Formula	System	Method	Remark	Log10 of the backward rate constant in s⁻¹ (300 °C, per site at unit coverages)
the reaction CH3OH* + F* → CH3O* + HF* on Mo(110) precovered with 7.1 F per nm²	1.12 nm² cell	harmonic transition-state theory on RPBE//rev-vdW-DF2	the layer rearranges into a higher form than its reference, and a lower one may exist; an adsorbed state may be short-lived	12.6